Simulation summary

[DFT (PBEsol)] Mg2Cd2CaZnO6 (Cm) (remark: doubtful: the cell and its end members may not have kept one structure): E_mix (ref. MgCdZnO3 and MgCdCaO3, both Cm) = 18.36 meV per atom